Simulation summary

crystal  space group  method  E$_{form}$ [eV/atom]
MgCu$_2$SiSTe$_3$  Cm  BEEF-vdW  -0.4